Computed values

1. elemental silicon, $\mathrm{Al_{i}}$, charge +2, spin 1/2, about Td symmetry, nucleus: Si with 4 Si at 2.35 to 2.36 Å, 8.18 Å from the atom with the most spin, mean of 12 alike: PBEsol on HSE06 geometries (remark: another electronic state than HSE06's; not a gapped ground state in this method) site spin magnetisation (Voronoi-cell integration) 0.005 electrons